Calculated properties

## BiSb₅Te₆ (space group No. 156), +0.5% uniaxial strain along [11-20]
PBE+D3(BJ) results
energy relative to the unstrained structure: 0.129 meV/atom
uniaxial stress (tension positive): 0.270 GPa

## AlGa₂InO₈Zn₂ (space group No. 6), -0.5% uniaxial strain along [100]
PET-OMat-S (machine-learned potential) results
energy relative to the unstrained structure: 0.149 meV/atom
uniaxial stress (tension positive): -0.844 GPa

## β-BW, +0.75% uniaxial strain along [001]
MACE-MPA-0 (machine-learned potential) results
energy relative to the unstrained structure: 0.833 meV/atom
uniaxial stress (tension positive): 3.384 GPa

## SnGe3 (space group P3m1), -2.4% uniaxial strain along [0001]
DFT-PBEsol results
energy relative to the unstrained structure: 5.642 meV/atom
uniaxial stress (tension positive): -2.882 GPa

## AgMgP (space group No. 62), +3% biaxial strain in the (001) plane
revPBE+D3 results
energy relative to the unstrained structure: 11.23 meV/atom
average in-plane stress (tensile positive): 3.331 GPa

## F₄HgMg (space group No. 65), +1.6% biaxial strain in the (100) plane, other dimensions held
DFT (LDA) results
energy relative to the unstrained structure: 4.611 meV/atom
average in-plane stress (tensile positive): 4.032 GPa

## Ag₂O₂Pb (space group No. 15), +3% biaxial strain in the (001) plane, other dimensions held
DFT-PBE results
energy relative to the unstrained structure: 7.376 meV/atom
average in-plane stress (tensile positive): 2.213 GPa

## Al₂NP (space group No. 160), +0.75% biaxial strain in the (0001) plane
PET-MAD-S 1.6 (machine-learned potential) results
energy relative to the unstrained structure: 1.204 meV/atom
average in-plane stress (tensile positive): 1.704 GPa

## Al₂As₃Ga₂Sb (space group No. 8), +0.75% biaxial strain in the (010) plane
MACE-MPA-0 (machine-learned potential) results
energy relative to the unstrained structure: 1.062 meV/atom
average in-plane stress (tensile positive): 0.906 GPa

## In₂PSb (space group No. 160), +4.5% shear strain between [1-100] and [11-20]
DFT-r2SCAN results
energy relative to the unstrained structure: 4.972 meV/atom
shear stress component: 1.207 GPa

## Ti2N2O (space group Cmc21), +1.2% shear strain between [100] and [001]
DFT (LDA) results
energy relative to the unstrained structure: 0.153 meV/atom
shear stress component: 0.256 GPa

## O₆Sr₂TeZn (space group No. 12), +1.5% biaxial strain in the (001) plane, other dimensions held
PET-MAD-S 1.6+D3(BJ) (machine-learned potential) results
energy relative to the unstrained structure: 5.557 meV/atom
average in-plane stress (tensile positive): 4.585 GPa

## InN₂Sc (space group No. 123), +3% uniaxial strain along [001], other dimensions held
PBE+D3(BJ)-ATM results
energy relative to the unstrained structure: 9.059 meV/atom
uniaxial stress (tension positive): 7.563 GPa

## alpha-O₃W (space group No. 129), +4.5% shear strain between [001] and [110]
PET-OMat-S (machine-learned potential) results
energy relative to the unstrained structure: 6.718 meV/atom
shear stress component: 3.124 GPa

## zinc-blende GaN (space group F-43m), +1.2% biaxial strain in the (110) plane
PW91 results
energy relative to the unstrained structure: 4.069 meV/atom
average in-plane stress (tensile positive): 4.510 GPa

## GaAl2PAs2 (space group Cm), -0.75% biaxial strain in the (001) plane
GFN1-xTB (tight binding) results
energy relative to the unstrained structure: 0.860 meV/atom
average in-plane stress (tensile positive): -0.830 GPa

## cubic diamond (C), -3% uniaxial strain along [001], other dimensions held
MACE-MPA-0 (machine-learned potential) results
energy relative to the unstrained structure: 12.79 meV/atom
uniaxial stress (tension positive): -24.88 GPa

## CFK₃O₃ (space group No. 167), +2% biaxial strain in the (10-10) plane, other dimensions held
MACE-MPA-0 (machine-learned potential) results
energy relative to the unstrained structure: 2.544 meV/atom
average in-plane stress (tensile positive): 1.117 GPa

## GeSe, two-dimensional (2D) nanosheet, +6% biaxial strain in its plane
DFT-PBE results
energy relative to the unstrained structure: 36.90 meV/atom
mean normal membrane stress (tension positive): 1.954 N/m

## AuSn8Sb (space group C222), +2.25% biaxial strain in the (001) plane
PET-OMAD-S (machine-learned potential) results
energy relative to the unstrained structure: 4.311 meV/atom
average in-plane stress (tensile positive): 1.090 GPa

## Pt₃SSe₃Te₂ (space group No. 156), +0.5% biaxial strain in the (0001) plane
PBE+D3(BJ) results
energy relative to the unstrained structure: 0.533 meV/atom
average in-plane stress (tensile positive): 0.835 GPa

## LaLuO₆Sc₂ (space group No. 164), +1% biaxial strain in the (0001) plane, other dimensions held
CHGNet 0.3.0 (machine-learned potential) results
energy relative to the unstrained structure: 3.031 meV/atom
average in-plane stress (tensile positive): 3.296 GPa

## BInP₂ (space group No. 115), +1% biaxial strain in the (001) plane
SevenNet-0 (machine-learned potential) results
energy relative to the unstrained structure: 0.420 meV/atom
average in-plane stress (tensile positive): 0.364 GPa

## CSi₃ (space group No. 156), +2.4% uniaxial strain along [0001], other dimensions held
DFT-PBEsol results
remark: doubtful
energy relative to the unstrained structure: 7.576 meV/atom

## WMoN2 (space group P3m1), +2.4% biaxial strain in the (0001) plane, other dimensions held
PET-MAD-S 1.6 (machine-learned potential) results
energy relative to the unstrained structure: 18.22 meV/atom
average in-plane stress (tensile positive): 10.02 GPa

## GeRb₂S₃ (space group No. 12), +1% biaxial strain in the (100) plane, other dimensions held
DFT-PBE results
energy relative to the unstrained structure: 0.113 meV/atom
average in-plane stress (tensile positive): 0.316 GPa

## SnSeS, sheet, +3% biaxial strain in its plane
PET-OMat-S (machine-learned potential) results
energy relative to the unstrained structure: 16.36 meV/atom
mean normal membrane stress (tension positive): 1.973 N/m

## GeSi₃ (space group No. 156), +3% biaxial strain in the (0001) plane, other dimensions held
CHGNet 0.3.0 (machine-learned potential) results
energy relative to the unstrained structure: 13.60 meV/atom
average in-plane stress (tensile positive): 3.094 GPa

## ISbSe (space group No. 62), +2.4% biaxial strain in the (100) plane, other dimensions held
PET-OMAD-S+D3(BJ) (machine-learned potential) results
energy relative to the unstrained structure: 6.494 meV/atom
average in-plane stress (tensile positive): 1.399 GPa

## C₅GeSi₆ (space group No. 8), +0.8% uniaxial strain along [001]
CHGNet 0.3.0 (machine-learned potential) results
energy relative to the unstrained structure: 0.349 meV/atom
uniaxial stress (tension positive): 1.147 GPa

## GePd₂Pt₂Si (space group No. 8), +2.4% uniaxial strain along [010]
PET-MAD-S 1.6 (machine-learned potential) results
remark: doubtful
energy relative to the unstrained structure: 3.626 meV/atom
uniaxial stress (tension positive): 3.123 GPa

## Cu₁₂SbSn₃ (space group No. 25), -1.5% biaxial strain in the (001) plane
PET-OMat-S (machine-learned potential) results
energy relative to the unstrained structure: 2.306 meV/atom
average in-plane stress (tensile positive): -1.707 GPa